At the LAK on r2SCAN geometries level, a Zn atom (bonded to 4 O; 3.72 Å from the defect) at an O vacancy holding two H (charge +2; as one H on metal and a hydroxyl; the missing O was bonded to 3 Ga; nearest metals Ga at 1.8 Å, Ga at 2.0 Å, Ga at 2.2 Å, Ga at 3.1 Å and Zn at 3.6 Å) in non-crystalline Ga-Zn oxide of metal composition Ga:Zn = 5:1 (remark: such values missed their lab check; a learned potential made the glass) shows a C_Q (e²qQ/h) of ⁶⁷Zn of 35.4 MHz.